TASK gives Al<sub>2</sub>BP<sub>2</sub>As (P3m1, trigonal) (+1% biaxial strain in the (0001) plane, other dimensions held) a calculated E<sub>g</sub> (direct) of 1.714 eV.
hybrid DFT (HSE06) predicts that BaZnAsH (P3m1) (on the lattice of BaZnPH) has a calculated E<sub>g</sub> (direct) of 2.332 eV.
DFT (PBEsol) gives antiperovskite Mg3NAs (Pm-3m) a volume of 14.9 Å³/atom.
hybrid DFT (HSE06) gives FrInTe2 (P63/mmc) a minimum optical phonon frequency ω<sub>min</sub> at the Γ point (imaginary modes negative) of 23.39 cm-1.
PET-OMat-S (machine-learned potential) predicts that Rb<sub>2</sub>InBiIBr<sub>5</sub> (P1, triclinic) (remark: without LO-TO splitting) has a highest optical phonon frequency at Γ of 139 cm-1.
GFN1-xTB (tight binding) predicts that Ga6NP5 (Pmm2) has a shear modulus (VRH average) of 39.45 GPa, an isotropic Young's modulus in the Voigt–Reuss–Hill (VRH) scheme of 99.75 GPa, a Poisson's ratio (Voigt–Reuss–Hill average) of 0.264, a Vickers hardness (empirical model) of 5.956 GPa, a polycrystalline longitudinal elastic wave velocity v<sub>l</sub> of 5.623 km s⁻¹ and a transverse sound velocity v<sub>t</sub> of the polycrystalline aggregate of 3.182 km s⁻¹.
DFT (r2SCAN) predicts that Li<sub>2</sub>Al (C2/m, monoclinic) has an average distance from the Li site to its 12 nearest neighbors of 2.900 angstrom.
CHGNet 0.3.0 (machine-learned potential) gives Na3MnH6 (#148) ((11-20) in-plane biaxial strain of -2.4%) a volume of 10.2 Å³/atom.